Calculated properties

SrRhC2 (Amm2) was studied in r2SCAN meta-GGA, where its states at the Fermi level equals 0.21 per eV per atom.

Sc3MgO (Cm) was studied in r2SCAN meta-GGA, where its energy of formation equals -1.27 eV per atom.